Crystal & Space group & Case & Theory & Result \\
\hline
hexagonal Y$_6$MoSb$_2$ & P$\bar{6}$2m & - & r²SCAN+rVV10 & A^U 0.37 \\
tetragonal Li$_8$N$_2$Se & I4$_1$md & substitutional carbon impurity at the nitrogen site, in the growth limit that most favours this defect & r²SCAN with HSE06 band edges & E$_{form}$ at the VBM (q = +2) -0.34 eV \\
CrNp8S17 & C2/m & - & r2SCAN & ⟨V$_{Bader}$⟩(Cr) 9.6 Å3; ⟨V$_{Bader}$⟩(Np) 18.7 Å3; ⟨V$_{Bader}$⟩(S) 24.4 Å3 \\
trigonal FeIrCl$_6$ & P$\bar{3}$1c & - & r²SCAN + SOC & orbital moment μ$_L$ of Cl for spins parallel to the c axis 0.005 μ_B \\
monoclinic La$_6$OsCl$_{11}$ & C2/m & - & HSE06 & calculated minimum direct band gap 0.63 eV; calculated SOC-corrected band gap 0.62 eV \\
orthorhombic BaZn(CN$_2$)$_2$ & Pbca & temperature: 300 K & r2SCAN & κ$_{lat}$ 1.9 W/(m K); κ$_{lat}$ without phonon-isotope scattering 1.9 W/(m K); phonon thermal conductivity κ$_{ph}$ in grains of size 100 nm 1.4 W/(m K); phonon thermal diffusivity D$_{ph}$ 1.0 mm²/s; anharmonic phonon line width in % of frequency (heat-capacity-weighted average) 2.9 \\
tetragonal TaW & P4/nmm & - & r2SCAN & ε$_1$ at 633 nm -0.21 \\
tetragonal Sc$_3$Ir$_2$Ag & P4/mmm & - & r2SCAN & principal component of the electric field gradient at the iridium site 1.44 ×10²¹ V/m²; η$_Q$(Ir) 0.00; absolute value of eQV_zz/h at the iridium nucleus 28.4 MHz; highest ν$_{NQR}$(Ir) 14.2 MHz \\